Simulation summary

Compound & Space group & Method & Volume [Å³ per atom] \\
\hline
Ta9W6TlIn2 & Cmcm & r2SCAN meta-GGA & 18.8 \\
Ba$_{7}$Ca$_{8}$CuO$_{32}$ & P1 & PBE0 & 14.9 \\
Pu$_{6}$CuRb$_{5}$Cl$_{36}$ & P3 & r2SCAN+U & 33.2 \\
InAlP2 & Pmn21 & HSE06 hybrid DFT & 22.9 \\
AlGa$_{3}$Li$_{4}$Cs$_{8}$As$_{8}$ & C2 & HSE06+D3 & 26.5 \\
BaRhAl4 & Pmma & r2SCAN meta-GGA & 21.6 \\
Ta$_{3}$UPa$_{2}$C$_{6}$ & P6$_{3}$/mcm & r2SCAN meta-GGA & 13.2 \\
Cs$_{2}$SiSb$_{2}$ & C2/c & r2SCAN+rVV10 & 40.9 \\
Zn$_{2}$Cu$_{2}$ScYP$_{4}$ & P3m1 & r2SCAN meta-GGA & 17.0 \\
PbBaSeBrF & P4/nmm & optB86b-vdW & 27.5 \\
W$_{2}$Pa & Fd$\bar{3}$m & r2SCAN meta-GGA & 19.6 \\
TaHfGaN$_{4}$ & Imma & r2SCAN meta-GGA & 12.1 \\
PtAg$_{16}$Ca$_{7}$Te$_{16}$ & C2/m & HSEsol & 26.2 \\
BiTi$_{11}$Ge$_{11}$TaO$_{48}$ & Amm2 & HSE06 hybrid DFT & 10.1 \\
Mo$_{2}$V$_{2}$AuAgO$_{12}$ & P2/c & r2SCAN+U & 13.1 \\
Ni$_{2}$Zr$_{3}$Sc$_{3}$ & Cm & r2SCAN meta-GGA & 20.1 \\